DFT results

vertical MoTeS/Mo0.25W0.75S2 heterostructure of monolayers by r²SCAN+rVV10 with HSE06 band edges → electron barrier from the lower sheet into the upper -0.795 eV
vertical GaS/BiTeBr heterostructure of monolayers by HSE06 with r²SCAN's spin-orbit shift → calculated upper sheet's gap 3.30 eV
cubic NaCl(100) on top of cubic LaAlO3(110), coincidence cell 3 by r²SCAN+rVV10 → work of separation 0.589 J/m², shortest distance across 2.21 Å, interface dipole -0.467 eV
NbW9 (space group No. 10) by r2SCAN → density 18.05 g/cm³, energy above competing phases 6 meV/atom, cohesive energy 7.84 eV/atom, states at Fermi level 0.36 per eV per atom